First-principles data

zirconium disilicide in No. 63, vacancy-assisted scandium migration, substitutional on the Zr site, bound to V_Zr, lattice parameters c < a < b, chemical-potential bounds set by elemental phases or spontaneous vacancies, no competing compounds
functional: RPBE on r2SCAN geometries
remark: the same calculation in r2SCAN missed its lab check; diffusion in real samples may be far faster
Ea for diffusion, equilibrium cv, Zr-rich: 7.93 eV
Ea for diffusion, equilibrium cv, Si-rich: 6.27 eV

clean Si0.25Ge0.75(001)-2×1, band of the rock of CH3 bonded to Si (mixed with the wag of SiH2 bonded to C and Si; 2 modes per cell) at the reacting site after the step SiH3CH3(g) → SiH2CH3* + H* (at the two atoms of one dimer (bare Si and bare Si)), 2.5 nm² cell
functional: r2SCAN+rVV10
remark: the product may have lower forms
ω_harm (lowest mode of the band): 864 cm^-1
harmonic vibrational frequency of the band's highest mode: 885 cm^-1
harmonic IR band position for out-of-plane polarization: 864 cm^-1
harmonic wavenumber ν̃ probed by an in-plane electric field: 870 cm^-1

amorphous SiO2 surface with 4.1 OH groups per nm², loss peak (mostly the O-H stretch of hydrogen-bonded OH bonded to Hf) in the infrared difference spectrum (after less before, reacting groups only, field normal to the surface, 20 cm-1 line width) of the step O-H* + O-Hf(OH)3* → (O)2Hf(OH)2* + H2O (earlier: HfCl4 binds at O-H and loses Cl as HCl, then H2O replaces the grafted group's Cl with OH, releasing HCl (three times)), in-plane cell area of 1.5 nm²
functional: r2SCAN+rVV10
remark: not checked against measurements; one small patch, and a learned potential made the glass; the product may have lower forms
integrated IR intensity of a single line as high as the loss peak, per cell: 64 km/mol

aluminum arsenide in No. 216, substitutional Be on the Al site at the As-core 90° Shockley partial, Burgers vector 1/6⟨112⟩, line along ⟨110⟩, glide plane (111), core structure: glide set, with the double-period reconstruction, one defect per 16.1 Å of line
functional: r2SCAN
nearest-neighbor distance of Be at the dislocation core, charge state -1: 2.26 angstrom
net atomic charge of Be at the dislocation core from Löwdin population analysis, charge state -1: 1.37 e
distance from the dislocation core center to the most stable site, q = -1: 1.2 angstrom
excess Voronoi volume of its most stable site in the clean dislocation core, for charge state -1: 2.5 %

m-hafnium oxide, vacancy–tungsten complex (V(O)–W(Hf)), charge +2, spin 1, on the O site with 3 Hf at a mean 2.08 Å, about C1 symmetry, nucleus: W with 6 O at 1.93 to 2.23 Å, part of the defect and with the most spin
functional: r2SCAN on HSE06 geometries
spin-up minus spin-down electron count in the atom's Voronoi cell: 1.329 electrons

a-InGaZnO4 (cooling rate 270 K/ps), Ga atom (bonded to 4 O; 3.89 Å from the defect) at two interstitial H from a split H2 (charge 0; as one H on metal and a hydroxyl; the metals nearest to either H are Zn at 1.7 Å, In at 2.1 Å, Zn at 2.5 Å, Zn at 2.5 Å and In at 2.7 Å)
functional: r2SCAN
remark: such values missed their lab check; a learned potential made the glass
⁷¹Ga quadrupole coupling constant (C_Q): -18.3 MHz
EFG asymmetry parameter η: 0.28

NH2 on alpha-Al2O3(0001) bearing 5.1 singly coordinated OH and 5.1 bridging OH per nm², coverage 0.73 per nm², reacted: NH3 (with H from the surface, unbound)
functional: RPBE-D3//r2SCAN+rVV10
remark: not checked against measurements; other products may be lower
E_ads for reactive adsorption from the gas phase (negative if exothermic): -1.38 eV

sinoite (disilicon dinitride oxide), substitutional manganese on the silicon site, charge -1, spin 2, about C1 symmetry, nucleus: Si with 1 O at 1.63 Å and 3 N at 1.68 to 1.73 Å, 2.96 Å from the atom with the most spin
functional: HSE06
remark: the isotropic part lacks core polarization
²⁹Si A-tensor principal component of least magnitude: -3.95 MHz
²⁹Si hyperfine parameter A2 (principal values ordered by magnitude): -4.47 MHz
largest-magnitude principal value of the ²⁹Si hyperfine tensor: -6.15 MHz

AlSc in No. 221, vacancy-assisted sodium migration, Al-substitutional, in a pair with V_Al, rich limits at Δμi = 0 or zero vacancy formation energy, whichever is reached first, without other compounds
functional: RPBE on r2SCAN geometries
remark: the same calculation in r2SCAN missed its lab check; the whole cell distorts, so it may depend on the cell's size; an upper bound; diffusion in real samples may be far faster
Ea for diffusion, equilibrium cv, Sc-rich: 2.93 eV
Ea for diffusion, equilibrium cv, Al-rich: 3.80 eV

reaction Cu(dmap)2(g) + 2 [Al(CH3)2Cl]2(g) → Cu(s) + 2 Al(dmap)(CH3)2(g) + 2 Al(CH3)Cl2(g) + 2 CH3(g), dmap: 1-dimethylamino-2-propoxide
functional: rev-vdW-DF2
remark: this method missed its lab check, putting depositions too far uphill
ΔEel for the reaction: 1.74 eV
free energy change of the reaction at 200 °C, 1 bar of each gas: -0.71 eV
free energy change of the reaction at 300 °C, 1 bar of each gas: -1.17 eV
free energy change of the reaction at 400 °C, 1 bar of each gas: -1.62 eV

palladium silicide in No. 189, substitutional aluminum on the silicon site, most favorable crystallographically distinct site, rich conditions limited only by the pure elements or spontaneous vacancies, no other intermetallics or compounds included
functional: RPBE on r2SCAN geometries
remark: not checked against measurements
defect formation energy of dissolved Al, Pd-rich chemical potentials, bulk Al reference: -2.46 eV
defect formation energy of dissolved Al, Si-rich chemical potentials, bulk Al reference: -0.47 eV

sulfur in-diffusion at the stepped Rh(211) surface, S areal density 1.4 nm⁻², from the energetically preferred site in the top 2.15 Å to that 2.15–4.3 Å below the surface
functional: rev-vdW-DF2
remark: not checked against measurements; a host atom moved far off its site; the saddle leads to a state with a displaced host atom; not the effective barrier, as the route passes a lower minimum that would trap the atom
ETS − EIS without zero-point energy: 2.32 eV

silicon, nitrogen–bismuth complex (N(i)–Bi(Si)), M_tot = 1 μ_B at q = +1, M_tot = 0 μ_B at q = 0
functional: r2SCAN
remark: this method missed its lab check
transition level ε(+/0) measured from the VBM: 0.14 eV
donor ionization energy (+/0): 0.63 eV

CuAlP2S6 monolayer isostructural with monolayer CuInP2S6, upward dipole, relaxed starting from a polar structure
functional: r2SCAN
remark: not checked against measurements; another form is lower than the polar one
a-axis lattice constant: 5.969 angstrom
out-of-plane distance Δz between the two surface atomic planes: 3.21 angstrom
OOP 2D polarization (positive when pointing up): 5.87 pC/m
change in electrostatic potential from the vacuum below to the vacuum above: 0.663 V

amorphous indium gallium zinc oxide with an atomic ratio of In:Ga:Zn = 4:1:1, In atom (bonded to 6 O; 3.51 Å from the defect) at an O vacancy holding one H (charge -1; as H on metal; the missing O was bonded to 3 In; nearest metals In at 2.0 Å, In at 2.1 Å, In at 2.3 Å, In at 3.1 Å and In at 3.3 Å)
functional: r2SCAN
remark: such values missed their lab check, which had only other elements; a learned potential made the glass; metals trap two of the electrons, and in HSE06 such forms are almost never as stable as charge +1; includes a lasting rearrangement of the glass
¹¹⁵In C_Q: -192 MHz
EFG asymmetry parameter η: 0.72

pristine β-Ga2O3(010), Si atom (in H8NSi3; bonded to 2 H and N, and to O of the surface) of reacted trisilylamine (split into H8NSi3 (on Ga and O) and H (on Ga)), surface coverage 0.73 nm⁻²
functional: PBEsol ΔSCF on r2SCAN+rVV10 geometries
remark: not checked against measurements; the surface is metastable, as it has a lower form; other products may be lower
Si 2p3/2 core-level shift (CLS) referenced to Si coordinated by 3 H and N in gas-phase SiH3(NSi2H6): 0.65 eV

SiO2/4H-SiC structure (polar faces) after nitridation, C atom (bonded to 4 Si at 1.94 to 1.96 Å; 1.2 Å from the defect's centre; 0.6 Å into the 4H-SiC from the interface at the C face (000-1) of 4H-SiC) at an O vacancy (charge 0; 0.6 Å into the amorphous SiO2 from the interface at the C face (000-1) of 4H-SiC) in a stack
functional: HSE06 ΔSCF
remark: atoms' shifts narrowly missed their lab check; one small model of the interface; a lower structure may be missing
C 1s core-level shift (CLS) referenced to the average binding energy inside the 4H-SiC with the defect absent: 1.03 eV

pristine NiAl(110), ordered monolayer of C6H6O (R-OH → RO* + ½ H2, R = phenyl)
functional: r2SCAN+rVV10 on rev-vdW-DF2 geometries
remark: this kind of calculation missed its lab check
grafting density σ with the lower energy per molecule (tested at 3.46 and 4.33): 4.33 molecules/nm²

polar Pca2₁ Hf0.5Zr0.5O2 with cation-site fractions of 9.38% Sc and 9.38% V, unstressed, one Hf13Zr13Sc3V3O64 special quasi-random structure, single-domain, long axis labelled 1, positive 3 along the polarization relative to the fluorite parent phase
functional: r2SCAN
remark: not checked against measurements; uncertain, as one strain is very soft; functionals disagree widely
d33 piezoelectric coefficient: -1.2 pm/V

product complex in the Ta(SiCl3)Br4 + SiBrCl3 silylation channel of the gas-phase TaBr5 + Si2Cl6 reaction, spin singlet
functional: ωB97M-V//ωB97X-D3(BJ)
remark: not checked against measurements
enthalpy at 298 K with respect to the infinitely separated reactants: 0.0 kJ/mol

AlH(CH3)2 adsorbed on Al-terminated θ-CuAl2(001) precovered with 3.8 (Cp) per nm², in-plane cell area 1.83 nm²
functional: rev-vdW-DF2
remark: the surface itself rearranges; an adsorbed state may be short-lived; the search may have missed a lower arrangement of the layer
adsorbate net charge from Bader charge analysis: -0.01 e
adsorption-induced work function change: 0.40 eV
upper end of the adsorbate's harmonic vibrational spectrum: 2999 cm^-1

single In adatom at a close-packed step of Al(100)
functional: PBEsol
remark: the same calculation in r2SCAN+rVV10 missed its lab check on metal adatoms
adsorption energy at the base of the step, with respect to an isolated atom (negative means binding): -2.948 eV

gaseous Mo(NtBu)2Br, name: bromobis(tert-butylimido)molybdenum
functional: G0W0@ωB97X-D3(BJ)//ωB97X-D3(BJ)
remark: not checked against measurements
vertical ionization energy from occupied level 19 (counted from the HOMO, degenerate levels as one): 23.0 eV
vertical ionization energy from occupied level 20 (counted from the HOMO, degenerate levels as one): 26.8 eV

fluorinated bixbyite In2O3(111) with 3.4 F/nm², ligand transfer F* + Al(C2H5)3 → C2H5* + AlF(C2H5)2, which hands C2H5 to a top In atom (originally bonded to 3 O and 3 F), surface area of 1.78 nm² per cell
functional: r2SCAN+rVV10
length of the newly formed C-In bond in the product: 2.20 angstrom

the first transition state in the aqueous cleavage of the Si-O bond of SiF3-OZr(OH)3 (a cluster model of a silicate of Zr) by F⁻, 3 further explicit waters, etchant at 1 mol/L, associative path; at this point: Si-F forms
functional: ωB97M-V/SMD//B3LYP-D4
Wiberg bond index of the Si–O bond to the leaving group: 0.90
IAO partial charge of the central Si: 2.04 e
IAO partial charge of the leaving oxygen atom: -0.99 e
Wiberg index for the partially formed Si-F bond: 0.17

gallium nitride, iron–calcium complex (Fe(Ga)–Ca(Ga)), charge +1, spin 5/2, about Cs symmetry, nucleus: Ca with 4 N at 2.20 to 2.31 Å, part of the defect, 3.2 Å from the atom with the most spin
functional: PBEsol on HSE06 geometries
remark: the ground state is unsure; not a gapped ground state in this method; the isotropic part lacks core polarization
⁴³Ca Fermi-contact hyperfine constant: -0.19 MHz
anisotropic ⁴³Ca hyperfine constant b (A∥ = a + 2b): -0.77 MHz

H3O⁺-mediated Ge–O bond hydrolysis in Ge(OH)–OGeOH (GeO cluster model) in aqueous solution, with 3 extra explicit water molecules and 1 M etchant, via an associative route
functional: LC-ωPBE-D3(BJ)/SMD//B3LYP-D4
remark: this method missed its lab check; in ωB97M-V/SMD it lies below a neighboring minimum, so is no barrier from that side
G(TS3, Ge-O forming) − G(separated reactants) at 25 °C: 18.0 kJ/mol
ΔG‡ of TS4 (Ge–O bond scission) measured from the separated reactants at 25 °C: 15.2 kJ/mol

atomic H on tetragonal-phase MoSi2(112), Si termination, precovered by 4.8 H per nm², in-plane cell area 1.65 nm²
functional: RPBE//rev-vdW-DF2
remark: the same calculation in rev-vdW-DF2 missed its lab check on clean surfaces; the clean surface's cell may differ in width
adsorption energy penalty vs. the clean surface (positive = weaker binding): 0.32 eV

In-Ga-O in the amorphous phase (In:Ga at. ratio 1:5), H atom (neighbours Ga at 1.62 Å (which has 3 O), In at 2.07 Å (5 O); nearest O at 2.76 and 2.78 Å) at an O vacancy holding one H (charge +1; as H on metal; the missing O was bonded to 1 In and 2 Ga; nearest metals Ga at 1.6 Å, In at 2.3 Å, Ga at 2.7 Å, Ga at 2.9 Å and Ga at 3.2 Å)
functional: HSE06 on r2SCAN geometries
remark: such values missed their lab check, which had only other elements; a learned potential made the glass; includes a lasting rearrangement of the glass
²H C_Q: 0.066 MHz
EFG asymmetry parameter η: 0.36

amorphous indium gallium zinc oxide with an atomic ratio of In:Ga:Zn = 2:3:1, O atom (bonded to 1 In, 1 Ga and 1 Zn; 2.54 Å from the defect) at an O vacancy holding one H (charge +1; as H on metal; the missing O was bonded to 2 In and 2 Ga; nearest metals Ga at 1.9 Å, Ga at 2.2 Å, In at 2.4 Å, In at 2.4 Å and Zn at 3.5 Å)
functional: LAK on r2SCAN geometries
remark: such values missed their lab check; a learned potential made the glass
NQCC C_Q for ¹⁷O: 2.56 MHz

amorphous indium gallium zinc oxide with an atomic ratio of In:Ga:Zn = 2:1:1, In atom (neighbours O at 2.12, 2.15, 2.16, 2.17, 2.32 and 2.43 Å; nearest metal Ga at 3.02 Å; 4.3 Å from the defect) at an O vacancy holding one H (charge 0; as H on metal; the missing O was bonded to 3 In and 1 Zn; nearest metals In at 2.0 Å, In at 2.1 Å, In at 2.4 Å, Zn at 2.5 Å and Zn at 3.5 Å)
functional: LAK on r2SCAN geometries
remark: a learned potential made the glass; it may ionize in a larger cell; this form is never the stable one in HSE06
integrated s spin density within the atom's PAW sphere: 0.003 electrons
p-orbital spin population in the atom's PAW sphere: -0.001 electrons
on-site d spin population (PAW sphere): 0.000 electrons

ruthenium monosilicide in No. 221, vacancy-assisted antimony migration, from Sb_Ru plus V_Ru, ground-state pair has Sb moved to the Si sublattice, rich-limit chemical potentials from the elements or vanishing vacancy formation energy, competing compounds neglected
functional: optB86b-vdW on r2SCAN geometries
remark: the same calculation in r2SCAN missed its lab check; may not be converged with the cell's size; an upper bound; diffusion in real samples may be far faster
Ea for diffusion, equilibrium cv, Ru-rich: 3.71 eV
Ea for diffusion, equilibrium cv, Si-rich: 3.10 eV